Calculations on the beryllium-sulfur pair (Be_Al–S_N) in AlN (charge +1, spin 1/2, about Cs symmetry, nucleus: Al with 4 N at 1.89 to 1.90 Å, 1.9 Å from the atom with the most spin) with PBEsol on HSE06 geometries yield a ²⁷Al nuclear quadrupole coupling constant (NQCC) of 2.96 MHz and a Voronoi atomic spin population ρ of -0.001 electrons.